Computed values

| Formula | Space group | Case | Method | Remark | Surface energy [J/m²] |
|---|---|---|---|---|---|
| AlTaN2 | P63/mmc, hexagonal | (10-11)-oriented surface | r²SCAN | - | 2.80 |
| B2 TiCo | Pm-3m, cubic | (211)-oriented surface | r²SCAN | - | 2.64 |
| Zr2GeSiTe2 | P-4m2, tetragonal | (001)-oriented surface | r²SCAN | - | 0.07 |
| Mg3NiV4P16O48 | P2, monoclinic | (100)-oriented surface | r²SCAN+U | - | 0.96 |
| AgInSnSeS3 | Ima2, orthorhombic | (100)-oriented surface | r²SCAN | - | 0.43 |
| Ba6Mg23 | Fm-3m, cubic | (331)-oriented surface | GGA-PBEsol | - | 0.68 |
| Zr3Sn2C2 | R-3m | (0001) surface | r²SCAN | - | 0.71 |
| La3Mg3Ni2Ga | P-62m | (20-21) surface, no spin | GGA-PBEsol | - | 1.00 |
| KZr2O2N | P63mc | (0001) surface | r²SCAN | may be polar | 0.53 |
| Cr2P | P21/m | (010) surface | r²SCAN | - | 1.17 |
| Ca2AgIO6 | Pnnm, orthorhombic | (021)-oriented surface | r²SCAN | - | 0.85 |
| Li3LaN2 | I-42d | (111) surface | r²SCAN | perhaps lowered by a distortion | 0.34 |
| CaSnS2 | R-3m, rhombohedral | (0001)-oriented surface, alternative termination | r²SCAN+rVV10 | may be polar | 1.90 |
| Sc2CoRhGe2 | P21/m, monoclinic | (101)-oriented surface | r²SCAN | - | 1.45 |
| KTa3O8 | Cmcm, orthorhombic | (010)-oriented surface | r²SCAN+rVV10 | - | 0.31 |
| V3CS | Cmcm, orthorhombic | (130)-oriented surface | r²SCAN | - | 1.11 |